Formula	Symmetry	Case	Functional	Result
ZrTi2AgN	P4/mmm	+2% uniaxial deformation along [110]	DFT-r2SCAN	mean transverse strain ε_trans -0.511 %
Ta2WMoN4	P3m1	-	DFT-r2SCAN	formation enthalpy -0.8 eV per atom